crystal & symmetry & functional & remark & ω_max(Γ) [1/cm] \\
\hline
CuFeS2 & I-42d & r²SCAN+D3 & D3 may have made this false; without LO-TO splitting & 371 \\